Computed values

## NH2 adsorbed on OH-terminated amorphous HfO2 (6.7 OH nm⁻²), molecular adsorbate, areal density 0.84 nm⁻²
r2SCAN+rVV10 results
remark: one small patch, and a learned potential made the glass; at best metastable, as a reacted form is lower in r2SCAN+rVV10
shortest bond from adsorbate N to surface Hf: 2.35 Å
largest change in N-H bond length on adsorption: -0.006 Å